the reaction SiClOCH(CH3)2* → SiOCH(CH3)2* + Cl* on Si/Ti-terminated Ti5Si3(0001) by rev-vdW-DF2 (remark: this method missed its lab check; the program warned about an electronic state; the barrier may be far too high, as the top wasn't joined to the reactant; no saddle, as the path falls straight to the products) => energy of the proposed path's top above the adsorbed reactant 0.91 eV
H elimination from adsorbed cyclo[C(CH$_3$)(NCH$_3$)N(CH$_3$)SiH$_2$] to cyclo[C(CH$_3$)(NCH$_3$)N(CH$_3$)SiH]* and H* on the NiSi(010) surface terminated by both Ni and Si (axes b < a < c) by RPBE//rev-vdW-DF2 (remark: a bond is so stretched that an adsorbate may be little more than its pieces; no saddle, as the path falls straight to the products) => energy of the proposed path's top above the adsorbed reactant 0.00 eV
the reaction SiH3N(CH3)2* → N(CH3)2* + SiH3* on Ru/Si-terminated CsCl-type RuSi(110) precovered with 3.1 PF3 per nm², 0.97 nm² cell by r2SCAN+rVV10//rev-vdW-DF2 (remark: the same calculation in rev-vdW-DF2 missed its lab check on clean surfaces' barriers; the surface itself rearranges; no saddle was found on the path) => energy of the proposed path's top above the adsorbed reactant 0.97 eV, energy of the proposed path's top relative to the gas-phase reactant -0.75 eV, energy of the proposed path's top less that on the clean surface, both relative to the gas 0.42 eV
loss of one O atom from adsorbed O$_3$ to the Ru(0001) surface, leaving O$_2$* and O*, at a chlorine precoverage of 5.9 atoms per nm², 1.02 nm² cell by RPBE//rev-vdW-DF2 (remark: an adsorbed state may be short-lived; it may split as it lands; no saddle, as the path falls straight to the products; the top lies below the separated reactants or products) => energy of the proposed path's top above the adsorbed reactant -0.01 eV
reaction Zr(CH3O)(MeCp)2* → Zr(CH3O)(MeCp)* + (MeCp)* on Al-terminated D023-ZrAl3(110) by optB88-vdW//rev-vdW-DF2 (remark: the same calculation in rev-vdW-DF2 missed its lab check; the barrier may be far too high, as the path may not begin at the reactant's lowest pose; no saddle was found on the path) => energy of the proposed path's top above the adsorbed reactant 0.71 eV
the reaction MoP(PF3)3* → Mo(PF3)3* + P* on Mo/N-terminated β-Mo2N(001) by RPBE//rev-vdW-DF2 (remark: the program warned about an electronic state; no saddle was found on the path) => energy of the proposed path's top above the adsorbed reactant 0.42 eV
reaction CoCp(CO)2* → CoCp(CO)* + CO* on Co/Si-terminated CoSi(100) precovered with 20.5 Co per nm², 1.56 nm² cell by r2SCAN+rVV10//rev-vdW-DF2 (remark: the same calculation in rev-vdW-DF2 missed its lab check on clean surfaces' barriers; the energy of spin polarization is rev-vdW-DF2's; a pose with a barely broken bond is lower; an adsorbate's ring lies on the surface, and has nearly left its metal; an adsorbed state may be short-lived; it may split as it lands; no saddle was found on the path; the slab's lower magnetic state isn't used; the top lies below the separated reactants or products) => energy of the proposed path's top above the adsorbed reactant -0.07 eV
reaction AlH3(N(CH3)3)* → AlH3* + N(CH3)3* on Al-terminated γ-TiAl(110) precovered with 3.7 CH3CH(CH3)O per nm², 1.37 nm² cell by RPBE//rev-vdW-DF2 (remark: the layer rearranges into a higher form than its reference, and a lower one may exist; it may split as it lands; the search may have missed a lower arrangement of the layer; the barrier may be far too high, as the top wasn't joined to the reactant; no saddle, as the path falls straight to the products; the reactant is unbound in this method, so this means little) => energy of the proposed path's top above the adsorbed reactant 0.47 eV
surface reaction Mo(PF$_3$)$_2$* → Mo(PF$_3$)* + PF$_3$* on tetragonal MoSi$_2$(110) (Mo/Si termination) by rev-vdW-DF2 (remark: this method missed its lab check; a ligand is bound by another atom than usual; no saddle was found on the path) => energy of the proposed path's top above the adsorbed reactant 0.13 eV
reaction Ir(cod)(Cp)* → Ir(Cp)* + cod* on Ir(211) precovered with 7.7 CO per nm², 1.82 nm² cell, cod: 1,5-cyclooctadiene by RPBE//rev-vdW-DF2 (remark: the barrier may be too high, as the path starts above the reactants' lowest state; no saddle was found on the path; the reactant is unbound in this method, so this means little) => energy of the proposed path's top above the adsorbed reactant 7.72 eV
reaction Sc(Me-amd)3* → Sc(Me-amd)2* + Me-amd* on Al/Sc-terminated Al3Sc(111) precovered with 6.9 CH3 per nm², 2.03 nm² cell, Me-amd: N,N'-dimethylacetamidinate by RPBE//rev-vdW-DF2 (remark: the layer rearranges into a higher form than its reference, and a lower one may exist; no saddle, and the path may rise further; the reactant is unbound in this method, so this means little) => energy of the proposed path's top above the adsorbed reactant 3.31 eV
Zn(C$_2$H$_5$)(acac)(a) → Zn(C$_2$H$_5$)(a) + acac(a) on cobalt(0001), acac: acetylacetonate by optB88-vdW//rev-vdW-DF2 (remark: the same calculation in rev-vdW-DF2 missed its lab check; a bond is so stretched that an adsorbate may be little more than its pieces; the path may not begin at the reactant's pose; no saddle, as the path falls straight to the products; the top lies below the separated reactants or products) => energy of the proposed path's top above the adsorbed reactant -0.09 eV